Computed values

Q: What does DFT-HSE06 give for actinium zinc cobalt oxide (Ac₂ZnCoO₆) (R-3, rhombohedral)?
A: The computed E_gap is 2.00 eV.